r²SCAN predicts that a substitutional Re impurity at the Mo site in 2H-molybdenum(IV) sulfide (#194) (2H stacking, cell parameters taken from experiment, defect charge +1) (remark: such values missed their lab check, which had only other elements) has an initial-state S 2p binding-energy shift from the perfect crystal (mean over 6 atoms 2.4 Å from the defect's centre) of 0.70 eV, an initial-state Mo 3d binding-energy shift from the perfect crystal (mean over 6 atoms 3.2 Å from the defect's centre) of 0.48 eV and an initial-state S 2p binding-energy shift from the perfect crystal (mean over 3 atoms 4.0 Å from the defect's centre) of 0.39 eV.